Simulation summary

According to r2SCAN+SOC, intermetallic Ta2Rh2GaAl (space group Amm2) has an electronic DOS in a window of about ±0.4 eV centered on the Fermi energy of 0.486 states/eV per atom.
According to HSE06, intermetallic TaMo11Ir4 (space group P1) (middle impurity pair) has an electronic DOS in a window of about ±0.4 eV centered on the Fermi energy of 0.787 states/eV per atom.
At the SOGGA level, neutral V_Fe (next to 4 Fe and 8 Pd) in intermetallic Fe3Pd5 (space group Cmmm) (32-atom host supercell) shows an electronic DOS in a window of about ±0.4 eV centered on the Fermi energy of 0.912 states/eV per atom, a spin polarization near the Fermi level of -59.75 %, a total magnetic moment per cell of 41.39 μB and a maximum spin magnetic moment on a single atom of 3.210 μB.
At the r2SCAN level, Ge_Sb in LaSn2Sb (lanthanum tin antimonide) (space group P4/mmm) (1 out of 8) shows an electronic DOS in a window of about ±0.4 eV centered on the Fermi energy of 0.576 states/eV per atom.
According to PBEsol, Al substituting for B in α-MoB2 (space group P6/mmm) (1 in 16) has an electronic DOS in a window of about ±0.4 eV centered on the Fermi energy of 0.482 states/eV per atom.
At the rev-vdW-DF2 level, Ti_Nb in HfNbCS (space group P-6m2) (1 out of 8) shows an electronic DOS in a window of about ±0.4 eV centered on the Fermi energy of 0.344 states/eV per atom.
According to SOGGA, neutral P_Se (site 2 of 2) in Y6GeP2Se3 (space group P-1) (36-atom host supercell) has an electronic DOS in a window of about ±0.4 eV centered on the Fermi energy of 0.268 states/eV per atom.
At the HSE06 level, neutral V_Pt (10-fold site) in MoPt2Si3 (molybdenum platinum silicide) (space group Pmc2_1) (24-atom host supercell) shows an electronic DOS in a window of about ±0.4 eV centered on the Fermi energy of 0.200 states/eV per atom.
At the r2SCAN level, a neutral V vacancy (site 3 of 4) in V15Ru (space group Pm-3m) (32-atom cell) shows an electronic DOS in a window of about ±0.4 eV centered on the Fermi energy of 1.325 states/eV per atom.
According to r2SCAN, BaAg2VSe4 (space group I222) has an electronic DOS in a window of about ±0.4 eV centered on the Fermi energy of 0.280 states/eV per atom, a spin polarization near the Fermi level of 81.87 % and a maximum spin magnetic moment on a single atom of 1.281 μB.
At the r2SCAN+rVV10 level, Ag_Ir in intermetallic NbIr (space group P4/mmm) (1 out of 16) shows an electronic DOS in a window of about ±0.4 eV centered on the Fermi energy of 0.730 states/eV per atom.
At the PBEsol level, La5Ru2Zn (space group Fmmm) (remark: doubtful: it relaxed to a cell whose proportions differ from the given one's by over 8%) shows an electronic DOS in a window of about ±0.4 eV centered on the Fermi energy of 0.971 states/eV per atom.
At the rMS-RPBEl level, intermetallic LuPtAl (space group Pnma) shows an electronic DOS in a window of about ±0.4 eV centered on the Fermi energy of 0.466 states/eV per atom.
According to r2SCAN+D3(BJ)-ATM, neutral Zn_Ti (site 2 of 4) in intermetallic Ti9ZnIn2 (space group P4/mmm) (24-atom host supercell) has an electronic DOS in a window of about ±0.4 eV centered on the Fermi energy of 1.158 states/eV per atom.
According to MS-B86bl, neutral S_Se (next to 3 W) in TaWS2Se2 (space group P3m1) (24-atom host supercell) has an electronic DOS in a window of about ±0.4 eV centered on the Fermi energy of 0.348 states/eV per atom.
At the r2SCAN+SOC level, In_Ag in intermetallic SrScAg2 (space group P4/mmm) (1 out of 16) shows an electronic DOS in a window of about ±0.4 eV centered on the Fermi energy of 0.741 states/eV per atom.
At the r2SCAN level, neutral F_i in CrMn3S6 (chromium manganese sulfide) (space group R-3) (30-atom host supercell) shows an electronic DOS in a window of about ±0.4 eV centered on the Fermi energy of 0.421 states/eV per atom, a spin polarization near the Fermi level of 44.35 %, a total magnetic moment per cell of 25.23 μB and a maximum spin magnetic moment on a single atom of 3.569 μB.
According to OFR2, neutral V_Ca in SrCaIr2Si2 (strontium calcium iridium silicide) (space group P4mm) (24-atom host supercell) has an electronic DOS in a window of about ±0.4 eV centered on the Fermi energy of 0.476 states/eV per atom.
At the BEEF-vdW level, P_Se in Cu2PdGeSe4 (space group I-42m) (1 out of 16) shows an electronic DOS in a window of about ±0.4 eV centered on the Fermi energy of 0.556 states/eV per atom.
According to GFN1-xTB (tight binding), vanadium substituting for niobium in Nb3S4 (niobium sulfide) (space group P6_3/m) (1 out of 12) has an electronic DOS in a window of about ±0.4 eV centered on the Fermi energy of 1.044 states/eV per atom.
At the HSE06 level, Fe11Si5 (iron silicide) (space group Pm-3m) shows an electronic DOS in a window of about ±0.4 eV centered on the Fermi energy of 0.404 states/eV per atom, a spin polarization near the Fermi level of -42.77 % and a maximum spin magnetic moment on a single atom of 3.097 μB.
At the r2SCAN level, MgIrP (magnesium iridium phosphide) (space group P31m) shows an electronic DOS in a window of about ±0.4 eV centered on the Fermi energy of 0.226 states/eV per atom.
At the optB88-vdW level, Si_C in MAX-phase Ta2GaC (1 out of 8) shows an electronic DOS in a window of about ±0.4 eV centered on the Fermi energy of 0.409 states/eV per atom.
At the r2SCAN level, Nb_Zr in Zr3Ta2Ge3 (zirconium tantalum germanide) (space group P6_3/mcm) (1 out of 12) shows an electronic DOS in a window of about ±0.4 eV centered on the Fermi energy of 0.543 states/eV per atom.
At the optB88-vdW level, Ir substituting for Fe in FeSn2 (space group I4/mcm) (1 in 8) (remark: not the ground state) shows an electronic DOS in a window of about ±0.4 eV centered on the Fermi energy of 0.655 states/eV per atom, a spin polarization near the Fermi level of -27.42 %, a total magnetic moment per cell of 11.42 μB and a maximum spin magnetic moment on a single atom of 1.882 μB.
At the r2SCAN level, neutral P_Ru in CoRuP2 (cobalt ruthenium phosphide) (space group P2_1/m) (32-atom host supercell) shows an electronic DOS in a window of about ±0.4 eV centered on the Fermi energy of 0.452 states/eV per atom.
At the r2SCAN level, As_Si (site 4 of 4) in NbW3Si8 (niobium tungsten silicide) (space group P4/mmm) (1 out of 32) shows an electronic DOS in a window of about ±0.4 eV centered on the Fermi energy of 0.181 states/eV per atom.
According to PBEsol, Nb_Mo (site 2 of 2) in Mo2AlC (molybdenum aluminum carbide) (space group R3m) (1 out of 14) has an electronic DOS in a window of about ±0.4 eV centered on the Fermi energy of 0.564 states/eV per atom.
At the BEEF-vdW level, B substituting for C in V4C2PS (space group P-6m2) (1 in 8) shows an electronic DOS in a window of about ±0.4 eV centered on the Fermi energy of 0.619 states/eV per atom.
At the PBEsol level, ordered In0.5Ga0.5Sb (space group C222) shows an electronic DOS in a window of about ±0.4 eV centered on the Fermi energy of 0.402 states/eV per atom.
At the r2SCAN+rVV10 level, Ru2B3 (ruthenium boride) (space group P6_3/mmc) shows an electronic DOS in a window of about ±0.4 eV centered on the Fermi energy of 0.188 states/eV per atom.
According to PBEsol, Si_Bi in intermetallic BaBi3 (space group Pm-3m) (1 out of 24) (remark: doubtful) has an electronic DOS in a window of about ±0.4 eV centered on the Fermi energy of 0.536 states/eV per atom.